{"compound": "Hf2TaNbCr8", "space_group": "P-4m2", "system": "2 + 2 superlattice", "method": "HSE06", "ΔEf [eV atom⁻¹]": 0.64}
{"compound": "BaSrNi6", "space_group": "R-3m", "system": "2 + 2 superlattice", "method": "r2SCAN", "remark": "doubtful: it includes the strain energy of another functional's geometry", "ΔEf [eV atom⁻¹]": 0.00}
{"compound": "ordered HfV2As0.5P0.5", "space_group": "C2/m, monoclinic", "system": "superlattice with 2/2 periodicity", "method": "r2SCAN", "ΔEf [eV atom⁻¹]": -0.72}
{"compound": "MnFe", "space_group": "Pm-3m", "method": "RPA@PBEsol", "remark": "doubtful: it includes the strain energy of another functional's geometry", "ΔEf [eV atom⁻¹]": 0.12}
{"compound": "ordered HfNbCSe0.5S0.5", "space_group": "P-6m2, hexagonal", "system": "superlattice with 1/1 periodicity", "method": "vdW-DF-cx", "remark": "doubtful: it includes the strain energy of another functional's geometry", "ΔEf [eV atom⁻¹]": -1.16}
{"compound": "Hf2Zr2CuZnGa2", "space_group": "R3m, rhombohedral", "system": "superlattice with 4/4 periodicity", "method": "PBEsol", "ΔEf [eV atom⁻¹]": -0.34}
{"compound": "MoAsP", "space_group": "Pca21, orthorhombic", "system": "superlattice with 2/2 periodicity", "method": "OFR2", "remark": "doubtful: it includes the strain energy of another functional's geometry", "ΔEf [eV atom⁻¹]": -0.38}
{"compound": "ordered Mg0.5Zn0.25Cd0.25S0.25Se0.75", "space_group": "Cm, monoclinic", "system": "superlattice with 1/1 periodicity", "method": "PBEsol+D3(BJ)", "remark": "doubtful: it includes the strain energy of another functional's geometry", "ΔEf [eV atom⁻¹]": -0.91}
{"compound": "ordered Zr0.5Ti0.5SeS", "space_group": "Pm, monoclinic", "system": "superlattice with 1/1 periodicity", "method": "TM", "remark": "doubtful: it includes the strain energy of another functional's geometry", "ΔEf [eV atom⁻¹]": -1.40}
{"compound": "La2Pd4Sb2AsP", "space_group": "P21/m", "system": "2 + 2 superlattice", "method": "OFR2", "remark": "doubtful: it includes the strain energy of another functional's geometry", "ΔEf [eV atom⁻¹]": -0.99}
{"compound": "AgRhCo", "space_group": "Pmm2, orthorhombic", "method": "r2SCAN", "remark": "doubtful: it includes the strain energy of another functional's geometry", "ΔEf [eV atom⁻¹]": 0.18}
{"compound": "MoPdCoNiGe2", "space_group": "P4mm, tetragonal", "system": "superlattice with 1/1 periodicity", "method": "optB88-vdW", "remark": "doubtful: it includes the strain energy of another functional's geometry", "ΔEf [eV atom⁻¹]": -0.10}